cubic Cu in Fm-3m, No. 225, one-dimensional strain normal to (100), laterally clamped
functional: r2SCAN meta-GGA
distance between the Cu-Cu neighbours that the load stretches most (at 0% tensile strain): 2.527 Å
distance between the Cu-Cu neighbours that the load stretches most (at 1.2% tensile strain): 2.542 Å
distance between the Cu-Cu neighbours that the load stretches most (at 3% tensile strain): 2.565 Å
distance between the Cu-Cu neighbours that the load stretches most (at 6% tensile strain): 2.604 Å
distance between the Cu-Cu neighbours that the load stretches most (at 9% tensile strain): 2.643 Å
distance between the Cu-Cu neighbours that the load stretches most (at 12% tensile strain): 2.683 Å